First-principles data

GaTe, sheet, -1% biaxial strain in its plane by DFT-LDA → electron affinity 3.5 eV
Cd3ZnI8, sheet by HSE06@PBE → electron affinity 3.4 eV
ordered W0.5Mo0.5Te2, freestanding sheet, biaxially strained in plane by +1.2% by HSE03 → electron affinity 3.7 eV
PbSnI4, freestanding sheet by HSE → electron affinity 3.8 eV